DFT results

When monoclinic SbSeS [C2/m] (at p = 1.5 GPa) is calculated with PBE+D3(BJ), the theoretical smallest direct gap is 0.799 eV.

We ran DFT (PBEsol) on triclinic Tl2SnSe3 [P-1] and found that its theoretical smallest direct gap is 0.707 eV. Measurements on Tl2SnSe3 (Pnma) find a band gap of 1.3 eV.